Calculated properties

trigonal AlGa2Sb3 [P3m1], -1% biaxial strain in the (10-10) plane by r²SCAN => energy relative to the unstrained structure 2.208 meV atom⁻¹, average in-plane normal stress (+ tensile, − compressive) -1.234 GPa
rock-salt LaAs [Fm-3m], -1.2% biaxial strain in the (001) plane by GGA-PBEsol (remark: doubtful) => D(E) averaged from about 0.2 eV below to about 0.2 eV above E_F 0.109 states/eV per atom
tetragonal Al2GaInSb4 [P-4m2] by GGA-PBE (remark: without LO-TO splitting) => maximum zone-center phonon frequency (no LO-TO splitting) 314 cm⁻¹
rock-salt NZr [Fm-3m], +1.5% uniaxial strain along [001] by rev-vdW-DF2 => calculated bandgap 0.00 eV [experiment: unstrained NZr (NaCl type, Fm-3m): band gap 0 eV (a metal, no gap)]